First-principles data

We ran SCAN+rVV10 on half-Heusler LiZnAs (F-43m) (-2% uniaxial strain along [110]) and found that its V/N is 16.7 A^3/atom.

We ran DFT-PBEsol on SrHfF6 (Fm-3m) and found that its polycrystalline shear modulus in the Voigt-Reuss-Hill approximation is 19.45 GPa, its Hill Young's modulus E_H is 51.82 GPa, its C11 is 135.8 GPa, its C12 is 9.44 GPa and its C44 is 6.30 GPa.